Simulation summary

Formula, Symmetry, Functional, Result
Tl₆PuBr₈, #162, r2SCAN+U, modulus of the Pu atomic spin moment with SO coupling 5.24 Bohr magnetons; total spin magnetization with SOC 5.78 μB per formula unit
BaPt₂Ge₂, #139, DFT-r2SCAN, density of states at the Fermi level with spin-orbit coupling 0.42 per eV per atom
Pb₂Cu(BO₃)₂, #14, r2SCAN+U, net magnetization 0.083 T
C17H15NO2S, P-1, r2SCAN+rVV10, mean net atomic charge of C from Bader analysis 0.14 e; mean net atomic charge of H from Bader analysis 0.09 e; mean net atomic charge of O from Bader analysis -1.20 e; mean net atomic charge of N from Bader analysis -1.35 e; mean net atomic charge of S from Bader analysis 0.15 e
AgPb₂Cl₅, #15, r2SCAN+rVV10, V/N 25.1 Å^3/atom
Y₂IrSi, #11, DFT-r2SCAN, formation energy from the elements -0.92 eV per atom
C₁₆H₂₀N₆O₈Zn, #2, r2SCAN+rVV10, E(VB) − E(VB−1) 0.00 eV
Sr3Pd16O32, P-1, DFT-r2SCAN, Pd–O nearest-neighbor distance 1.96 Å; Sr–O nearest-neighbor distance 2.54 Å
Tl₂PbCl₂F₂, #139, r2SCAN+rVV10, Pb–F nearest-neighbor distance 2.36 Å; Pb–Cl nearest-neighbor distance 2.90 Å; Tl–Cl nearest-neighbor distance 3.00 Å
Sc₃Te₄, #160, r2SCAN+rVV10, formation energy from the elements -1.37 eV per atom
TlCaMnCl₆, #147, r2SCAN+U+rVV10, Bader volume averaged over Tl sites 25.5 Å³; Bader volume averaged over Ca sites 13.3 Å³; Bader volume averaged over Mn sites 11.4 Å³; Bader volume averaged over Cl sites 31.9 Å³
Y₅Cu₂Au₃Al₁₅, #107, DFT-r2SCAN, 450 nm reflectance 57 %; 550 nm reflectance 58 %; 633 nm reflectance 59 %; 650 nm reflectance 59 %
La₆BiSb₃Te₂, #12, r2SCAN+rVV10, 5d-projected local density of states at the Fermi level per eV per lanthanum atom 0.57; 4f-projected local density of states at the Fermi level per eV per lanthanum atom 0.089; 6s-projected local density of states at the Fermi level per eV per bismuth atom 0.002; 6p-projected local density of states at the Fermi level per eV per bismuth atom 0.094; 5s-projected local density of states at the Fermi level per eV per antimony atom 0.002; 5p-projected local density of states at the Fermi level per eV per antimony atom 0.075
V₂Si₄O₁₁, #2, r2SCAN+U shifted to the HSE06 gap, static refractive index n(0) 1.73; clamped-ion dielectric permittivity ε(∞) 2.99; real refractive index (589 nm) 1.75; long-wavelength refractive-index anisotropy 0.139; Δn at 589 nm 0.156; Abbe number Vd 39
ThHTeI, #160, r2SCAN+rVV10 shifted to the HSE06 gap, threshold energy for direct absorption of 1 per micrometer 2.77 eV; computed absorption onset relative to the band gap 0.21 eV; threshold energy for direct absorption of 10 per micrometer 3.16 eV; direct optical absorption coefficient α at λ = 589 nm 0.00 per μm; ideal PCE at 0.5 μm absorber thickness (direct transitions only) 6.8 %
Rh₂Ga₅, #15, DFT-r2SCAN, G-modulus 58.7 GPa; tensile modulus 150 GPa; Poisson's ratio (μ) 0.28; ρ 8.29 g/cm³; bulk modulus under hydrostatic loading 109 GPa; elastic anisotropy index Aᵁ 0.70
La₇Ta₃W₄O₃₀, #2, DFT-r2SCAN, elastic modulus c45 -3.1 GPa; elastic modulus c46 7.4 GPa; elastic modulus c56 -0.7 GPa
Ti2PtZn2, I4/mmm, DFT-r2SCAN, log-log slope of magnetic moment versus volume 0.88; bulk modulus under hydrostatic loading 136 GPa
Hf₃Rh₄Al, #123, DFT-r2SCAN, formation energy from the elements -0.95 eV per atom
Pd₄ZnAl₃, #166, DFT-r2SCAN, 450 nm reflectance 20 %; 550 nm reflectance 63 %; 633 nm reflectance 87 %; 650 nm reflectance 89 %
CaRhIr₂Al₄, #166, DFT-r2SCAN, principal component of the electric field gradient at the calcium site -1.20 ×10²¹ V/m²; calcium electric field gradient (EFG) asymmetry parameter 0.00; abs(CQ) for Ca 1.19 MHz; position of the highest-frequency peak in the calcium NQR spectrum 0.254 MHz; principal component of the electric field gradient at the rhodium site 0.51 ×10²¹ V/m²; rhodium electric field gradient (EFG) asymmetry parameter 0.00
CuCr₄O₁₂, #5, r2SCAN+U, G-modulus 17.6 GPa; tensile modulus 45.1 GPa; Poisson's ratio (μ) 0.28; ρ 3.30 g/cm³; bulk modulus under hydrostatic loading 33.1 GPa; elastic anisotropy index Aᵁ 0.68
CuHg₂TeO₆, #12, DFT-r2SCAN, V/N 12.5 Å^3/atom
CePrN₂, #166, DFT-r2SCAN, bare intraband plasma frequency ħω_p 2.51 eV; smallest eigenvalue of the unscreened plasma frequency tensor 1.95 eV; lowest-energy plasmon 12.52 eV; solar absorptance at zero transmittance 65 %; VLT (10 nm film) 58 %; spectral width of the indefinite-permittivity range 0.00 eV
Tl₄PbPu₃O₁₂, #229, DFT-r2SCAN, Pu–O nearest-neighbor distance 1.89 Å; Pb–O nearest-neighbor distance 2.45 Å; Tl–O nearest-neighbor distance 3.08 Å
CsNi(CN)₂Cl, #139, DFT-r2SCAN, first-order pressure coefficient of the electronic gap -141 meV/GPa; computed band gap volume deformation potential 3.63 eV; computed direct-gap volume deformation potential aV 2.97 eV; log-log slope of magnetic moment versus volume 0.04; bulk modulus under hydrostatic loading 25.7 GPa
HfPtSi, #62, DFT-HSE06, computed Eg^SOC 0.00 eV
Ba₄P₂S, #227, r2SCAN+rVV10, formation energy relative to the convex hull 153 meV per atom; E_coh 4.20 eV per atom; ρ 3.65 g/cm³
Cu₂AuZn₃, #65, DFT-r2SCAN, 450 nm reflectance 59 %; 550 nm reflectance 67 %; 633 nm reflectance 73 %; 650 nm reflectance 76 %
BaCaReN₃, #194, DFT-r2SCAN, principal component of the electric field gradient at the nitrogen site 6.89 ×10²¹ V/m²; nitrogen electric field gradient (EFG) asymmetry parameter 0.42; abs(CQ) for N 3.40 MHz; position of the highest-frequency peak in the nitrogen NQR spectrum 2.91 MHz
BaCuScSe₃, #63, r2SCAN shifted to the HSE06 gap, computed absorption onset relative to the band gap 0.70 eV; threshold energy for direct absorption of 10 per micrometer 2.87 eV; direct optical absorption coefficient α at λ = 589 nm 0.83 per μm; ideal PCE at 0.5 μm absorber thickness (direct transitions only) 16.0 %
ScFe₁₀Si₂, #71, DFT-r2SCAN, 3d orbital population per Sc atom (occupied states) 2.0; mean energy of the filled scandium 3d states measured from the Fermi level -2.07 eV; 3d orbital population per Fe atom (occupied states) 6.8; mean energy of the filled iron 3d states measured from the Fermi level -2.54 eV; 3p orbital population per Si atom (occupied states) 3.3; mean energy of the filled silicon 3p states measured from the Fermi level -4.37 eV